First-principles data

compound & symmetry & theory & remark & energy of formation [eV/atom] \\
\hline
HfMoCN & R3m & revPBE & doubtful: it includes the strain energy of another functional's geometry & -0.77 \\